Computed values

We ran PBEsol on the Mg2Cd3Se3Te2 (11-20) surface in R3m, no. 160 (4.4 Å slab) and found that its surface energy is 0.3 J/m². When the Zr2Co2Sn (100) surface in P4/mbm, no. 127 (14.2 Å slab) is calculated with PET-OMat-S (machine-learned potential), the surface energy is 1.5 J/m². We ran r2SCAN on the AgCu3 (001) surface in Imma, no. 74 (14.8 Å slab) and found that its surface energy is 1.1 J/m². We ran r2SCAN on the Y6MnAs2 (10-10) surface in P-62m, no. 189 (20.2 Å slab) and found that its surface energy is 0.8 J/m². We ran WC on the Nb4Ru5Ir (100) surface in P-1, no. 2 (8.9 Å slab) (remark: doubtful: it includes the strain energy of another functional's geometry) and found that its surface energy is 2.6 J/m². We ran PBEsol on the MgIrAgIn (110) surface in F-43m, no. 216 (9.1 Å slab) and found that its surface energy is 1.1 J/m². When the Zr3MoAl2N2 (11-20) surface in P3m1, no. 156 (7.9 Å slab) is calculated with r2SCAN+D3(BJ)-ATM, the surface energy is 2.0 J/m². When the (110) surface of TaCu2Al in P4/mmm (4.0 Å film) is calculated with optB88-vdW (remark: doubtful: it includes the strain energy of another functional's geometry), the surface energy is 1.9 J/m². When the La2AsSb (110) surface in P4/mmm, no. 123 (18.9 Å slab) is calculated with PBEsol+D3(BJ) (remark: doubtful: it includes the strain energy of another functional's geometry), the surface energy is 0.9 J/m². When the CuAl5 (110) surface in Pmmm, no. 47 (6.7 Å slab) is calculated with PBEsol, the surface energy is 0.9 J/m². When a (010)-oriented surface of MgTe2 (magnesium ditelluride) in Pnnm, no. 58 (14.1 Å slab) is calculated with r2SCAN, the surface energy is 0.3 J/m². When the Ca2MgAu (110) surface in P4/mmm, no. 123 (7.6 Å slab) is calculated with SG4 (remark: doubtful: it includes the strain energy of another functional's geometry), the surface energy is 0.7 J/m².